Computed values

| Formula | Symmetry | Theory | Result |
|---|---|---|---|
| C₄H₇NO₅ | P2₁2₁2₁ | r²SCAN+rVV10 | distance to the next valence band 0.00 eV |
| Y₂Rb₂Te₃Se | P3m1 | r²SCAN shifted to the HSE06 gap + spin-orbit coupling | calculated onset above band gap 1.00 eV; onset of direct absorption at 10 per μm 2.78 eV; direct absorption at 589 nm 0.00 per μm; efficiency of an ideal solar cell 0.5 μm thick by direct absorption 5.8 % |
| CdCu₂SiTe₂Se₂ | Fmm2 | r²SCAN+rVV10 | electron mass (along a) 0.14 m_e; electron mass (along c) 0.16 m_e; electron mass (along b) 0.16 m_e |
| CuPt₆Mo | P4/mmm | DFT (r2SCAN) | permittivity at 633 nm (ε1) -18; permittivity at 633 nm (ε2) 53 |
| Pt2PdIn | I-4m2 | DFT (r2SCAN) | interband ε2 (3 eV) 12; interband ε2 (5 eV) 5.5 |
| RhGdSi | Pnma | DFT (r2SCAN) | electrons per atom (filled shells, Si 3p) 2.8; band centre from the Fermi level (filled shells, Si 3p) -3.19 eV |
| Ga₂Ba₃Se₆ | C2/c | r²SCAN+rVV10 | energy above hull 10 meV/atom; cohesive energy 4.31 eV/atom; density 5.16 g/cm³ |
| C₄H₈CdF₄MoN₂O₄ | P3₂21 | r²SCAN+rVV10 | mean Bader charge (N) -1.31 e; mean Bader charge (H) 0.40 e; mean Bader charge (Cd) 1.42 e; mean Bader charge (Mo) 2.94 e; mean Bader charge (C) 0.55 e; mean Bader charge (O) -1.06 e |
| PdCoZr₆ | I4/mmm | DFT (r2SCAN) | interband ε2 (0.5 eV) 91; interband ε2 (0.75 eV) 67; interband ε2 (1 eV) 44; interband ε2 (1.25 eV) 37; interband ε2 (1.5 eV) 36; interband ε2 (2 eV) 22 |
| AuAgF₃ | Pmmn | DFT (r2SCAN) | electron density of states mass 1.8 m_e; effective density of conduction states at 300 K 6.2e+19 per cm³; distance to the next conduction band of its spin 0.00 eV; hole mass 0.35 m_e; hole density of states mass 3.7 m_e; effective density of valence states at 300 K 1.8e+20 per cm³ |
| In₂Cd₂PtIrLi₂ | P-4m2 | DFT (r2SCAN) | unscreened plasma energy of free electrons 6.67 eV; least unscreened plasma energy over polarisations 6.56 eV; lowest plasmon 11.77 eV; plasmonic quality −ε1/ε2 at 633 nm 1.1; sunlight absorbed by an opaque piece 29 %; daylight through a 10 nm film 47 % |
| SnMoNb₁₄ | P4/mmm | DFT (r2SCAN) | unscreened plasma energy of free electrons 5.16 eV; least unscreened plasma energy over polarisations 5.10 eV; lowest plasmon 11.26 eV; plasmonic quality −ε1/ε2 at 633 nm 0.37; sunlight absorbed by an opaque piece 33 %; daylight through a 10 nm film 21 % |
| InMnF₃ | Ama2 | r²SCAN+U shifted to the HSE06 gap | refractive index at 589 nm (along a) 1.98; refractive index at 589 nm (along b) 1.95; refractive index at 589 nm (along c) 1.82 |
| LiNaGeF₆ | P312 | DFT (r2SCAN) | energy above hull 0.0 meV/atom; cohesive energy 4.26 eV/atom; density 3.38 g/cm³ |
| CmHSe | P-6m2 | DFT (r2SCAN) | calculated band gap 1.8 eV |
| Fe₂Nb | Fd-3m | DFT (r2SCAN) | mean Bader basin volume (Nb) 15.1 Å³; mean Bader basin volume (Fe) 13.0 Å³ |
| SnSc₄C₂S | P-6m2 | DFT (r2SCAN) | unscreened plasma energy of free electrons 3.71 eV; least unscreened plasma energy over polarisations 0.25 eV; lowest plasmon 0.96 eV; interband onset 0.83 eV; width of clear window above plasmon 0.00 eV; sunlight absorbed by an opaque piece 55 % |
| Ac₂CeN₃ | Cmc2₁ | r²SCAN shifted to the HSE06 gap | refractive index at long wavelengths 2.83; electronic permittivity 8.01; refractive index at 589 nm 2.03; birefringence at long wavelengths 0.011; birefringence at 589 nm 0.107; onset of direct absorption at 1 per μm 1.19 eV |
| CaGdPd4In2 | P-6m2 | DFT (r2SCAN) | nearest neighbours (Pd–In) 2.74 Å; nearest neighbours (Gd–Pd) 2.94 Å; nearest neighbours (Ca–Pd) 3.03 Å |
| Ti2VSb | P42/mmc | DFT (r2SCAN) | mean Bader charge (Ti) 0.72 e; mean Bader charge (V) 0.26 e; mean Bader charge (Sb) -1.70 e |
| TlLi₂NaCl₆ | R3 | DFT (r2SCAN) | mean Bader charge (Na) 0.89 e; mean Bader charge (Li) 0.92 e; mean Bader charge (Tl) 1.41 e; mean Bader charge (Cl) -0.69 e |
| Cu₃Mn₄Y₂C₃ | C2/c | DFT (r2SCAN) | nearest neighbours (Mn–C) 1.95 Å; nearest neighbours (Y–C) 2.38 Å; nearest neighbours (Cu–Cu) 2.63 Å |
| Th₂S₃ | Pnma | DFT (r2SCAN) | elastic constant (C44) 68.2 GPa; elastic constant (C55) 44.1 GPa; elastic constant (C66) 58.1 GPa |
| ZnBa₂F₆ | Cmce | DFT (r2SCAN) | bulk over shear modulus 2.38; longitudinal sound speed 4.44 km/s; transverse sound speed 2.30 km/s; mean sound speed 2.58 km/s; Debye temperature 311 K; minimum lattice thermal conductivity 0.82 W/(m K) |
| Pd14AlSn | P4/mmm | DFT (r2SCAN) | plasma frequency 4.55 eV; rms Fermi velocity 3.52 ×10⁵ m/s; resistivity times mean free path 9.84 ×10⁻¹⁶ Ω m²; lowest plasma frequency 4.26 eV; highest plasma frequency 4.69 eV; resistivity times mean free path along best axis 9.56 ×10⁻¹⁶ Ω m² |
| C₁₃H₁₄AgF₃N₂O₅S | P-1 | r²SCAN+rVV10 | electrons per atom (filled shells, F 2p) 5.1; band centre from the valence band top (filled shells, F 2p) -6.95 eV |
| Rh₂CaAs₂ | I4/mmm | DFT (r2SCAN) | colour CIELAB (L*) 77; colour CIELAB (a*) -1; colour CIELAB (b*) 6; colour CIELAB (C*) 6 |
| NiCu | R-3m | DFT (r2SCAN) | field gradient Vzz (Ni) -1.73 ×10²¹ V/m²; field gradient's asymmetry (Ni) 0.00; quadrupole coupling size (Ni) 6.77 MHz; highest NQR line (Ni) 3.39 MHz; field gradient Vzz (Cu) -0.18 ×10²¹ V/m²; field gradient's asymmetry (Cu) 0.00 |
| AuNi₃N | Cmmm | DFT (r2SCAN) | resistivity times mean free path along worst axis 21.1 ×10⁻¹⁶ Ω m² |
| AlCuRh₂ | Fm-3m | DFT (r2SCAN) | interband ε2 (0.5 eV) 36; interband ε2 (0.75 eV) 27; interband ε2 (1 eV) 30; interband ε2 (1.25 eV) 20; interband ε2 (1.5 eV) 16; interband ε2 (2 eV) 18 |
| Bi₂Ti₅ | C2/m | DFT (r2SCAN) | elastic constant (C46) -0.9 GPa |
| Au₉Pd₃Ca₂ | C222 | DFT (r2SCAN) | electrons per atom (filled shells, Pd 4d) 9.4; band centre from the Fermi level (filled shells, Pd 4d) -2.36 eV; electrons per atom (filled shells, Au 5d) 9.8; band centre from the Fermi level (filled shells, Au 5d) -4.37 eV |